Calculated properties

| Formula | Symmetry | System | Theory | Result |
|---|---|---|---|---|
| tetragonal CdZn₂S₃ | I4̄m2 | +0.75% isotropic strain within the (001) plane | PET-OMAD-S (machine-learned potential) | strain-induced change in total energy 0.538 meV per atom; average in-plane stress (tensile positive) 0.547 GPa |
| Ti2AlN | P63/mmc | +1% biaxial strain in the (0001) plane, other dimensions held | CHGNet 0.3.0 (machine-learned potential) | strain-induced change in total energy 2.172 meV per atom; average in-plane stress (tensile positive) 2.579 GPa |
| orthorhombic SrO₂ | Cmcm | uniaxially strained by -1% along [100] | r²SCAN | strain-induced change in total energy 0.058 meV per atom; uniaxial tensile stress (negative in compression) -0.105 GPa |
| alpha-NaFeO2-type SrHfN2 | R-3m | +2% biaxial strain in the (0001) plane, other dimensions held | DFT-LDA | strain-induced change in total energy 14.54 meV per atom; average in-plane stress (tensile positive) 8.147 GPa |
| rhombohedral CdZn₄S₃Te₂ | R3m | +1.5% isotropic strain within the (112̄0) plane | PET-OMAD-S (machine-learned potential) | strain-induced change in total energy 3.360 meV per atom; average in-plane stress (tensile positive) 1.518 GPa |
| tetragonal Zn₂PBr | I4̄2d | uniaxially strained by -1.5% along [001] | GGA-PBEsol | strain-induced change in total energy 0.689 meV per atom; uniaxial tensile stress (negative in compression) -0.631 GPa |
| tetragonal Ag₂AlBS₄ | I4̄ | -1.5% isotropic strain within the (001) plane | MACE-MPA-0 (machine-learned potential) | strain-induced change in total energy 2.168 meV per atom; average in-plane stress (tensile positive) -1.218 GPa |
| tetragonal Ge₂Si | I4₁/amd | -1% isotropic strain within the (110) plane | GGA-PBEsol | strain-induced change in total energy 2.017 meV per atom; average in-plane stress (tensile positive) -1.487 GPa |
| orthorhombic HgMgSe₂ | Pmc2₁ | +3.6% isotropic strain within the (001) plane | GGA-PBEsol | strain-induced change in total energy 16.41 meV per atom; average in-plane stress (tensile positive) 2.584 GPa |
| orthorhombic K₂Li₂TiSe₄ | C222 | [100]–[001] shear strain: +2.25% | r²SCAN | strain-induced change in total energy 0.543 meV per atom; σ_shear 0.284 GPa |
| monoclinic Sn₅GeSi₃C₃ | Cm | +1% isotropic strain within the (010) plane | CHGNet 0.3.0 (machine-learned potential) | strain-induced change in total energy 1.176 meV per atom; average in-plane stress (tensile positive) 0.925 GPa |
| orthorhombic Rb₂K₃AgO₂Te | Pmm2 | under biaxial strain of +3% in the (100) plane, other dimensions fixed | GGA-PBEsol | strain-induced change in total energy 9.330 meV per atom; average in-plane stress (tensile positive) 1.476 GPa |
| kesterite Ag₂ZnSnTe₄ | - | +2.25% isotropic strain within the (001) plane | r²SCAN | strain-induced change in total energy 4.161 meV per atom; average in-plane stress (tensile positive) 0.900 GPa |
| 2H-WSe2 | P63/mmc | +3.6% shear strain between [11-20] and [1-100] | optB88-vdW | strain-induced change in total energy 6.148 meV per atom; σ_shear 2.545 GPa |
| rhombohedral ScInN₂ | R3̄m | +2.4% isotropic strain within the (0001) plane | DFT-LDA | strain-induced change in total energy 18.34 meV per atom; average in-plane stress (tensile positive) 10.13 GPa |
| tetragonal Al₆P₅As | P4̄m2 | uniaxially strained by +1.6% along [001] | GGA-PBEsol | strain-induced change in total energy 1.338 meV per atom; uniaxial tensile stress (negative in compression) 1.335 GPa |
| rhombohedral LaIrH₆ | R3̄m | +1.2% isotropic strain within the (112̄0) plane | vdW-DF3-opt1 | strain-induced change in total energy 1.224 meV per atom; average in-plane stress (tensile positive) 1.825 GPa |
| r-BN | R3m | -2% uniaxial strain along [11-20] | DFT-LDA | strain-induced change in total energy 9.795 meV per atom; uniaxial tensile stress (negative in compression) -18.17 GPa |
| CaSnTe2 | P4/mmm | -1.5% biaxial strain in the (001) plane | r²SCAN | strain-induced change in total energy 5.615 meV per atom; average in-plane stress (tensile positive) -1.886 GPa |
| cubic diamond (C) | - | uniaxially strained by +2.4% along [111] | rev-vdW-DF2 | strain-induced change in total energy 11.34 meV per atom; uniaxial tensile stress (negative in compression) 25.80 GPa |
| rhombohedral MgYScHfO₆ | R3 | under biaxial strain of -3.6% in the (0001) plane, other dimensions fixed | GGA-PBEsol | strain-induced change in total energy 43.48 meV per atom; average in-plane stress (tensile positive) -17.33 GPa |
| MgCd3S2Se2 | R3m | +1% biaxial strain in the (0001) plane | r2SCAN+SOC | strain-induced change in total energy 1.742 meV per atom; average in-plane stress (tensile positive) 1.313 GPa |
| trigonal W₃MoSe₂Te₆ | P3m1 | uniaxially strained by +1.2% along [11̄00] | rVV10 | strain-induced change in total energy 1.360 meV per atom; uniaxial tensile stress (negative in compression) 1.428 GPa |
| orthorhombic Li₂SnO₃ | Cmmm | uniaxially strained by -1.2% along [100] | rigid-ion Morse (force field) | strain-induced change in total energy 1.386 meV per atom; uniaxial tensile stress (negative in compression) -3.611 GPa |